Simulation summary

At the rev-vdW-DF2 level, the reaction Ru(EtCp)2* + O* → Ru(EtCp)* + cyclo[C(CH2CH3)(O)CHCHCHCH]* on Ru(10-15) (remark: this method puts whole depositions too far uphill) shows a reaction energy (each species adsorbed separately) of -0.99 eV.